formula & system & theory & remark & adsorbed-product state energy with respect to the isolated reactants [eV] & overall reaction energy, separated reactants to separated products [eV] \\
\hline
a-SiO$_{2}$ with a surface OH coverage of 4.1 per nm² & reaction [C2H3O2]* + AlMe2(OiPr) → Me* + [C2H3O2]AlMe(OiPr) (AlMe2(OiPr) = isopropoxodimethylaluminium) at a full inhibitor layer of acetic acid (bound by AcOH + OH* → C2H3O2* + H2O; 3.4 per nm²), less one molecule per cell,, 1.45 nm² periodic slab model & optB88-vdW//r²SCAN+rVV10 & not checked against measurements; one patch of a glass that a learned potential made; the slab has a lower form & -2.10 & -1.00 \\